Simulation summary

With DFT-PBE, we obtain for Hf2ZrNbO8 in Pmm2 a unit-cell parameter a of 3.594 angstrom, a unit-cell edge length b of 3.594 angstrom, a unit-cell parameter c of 10.43 angstrom, a crystallographic density D$_x$ of 8.253 g/cm^3 and a nearest-neighbor distance averaged over all atoms of 2.060 angstrom.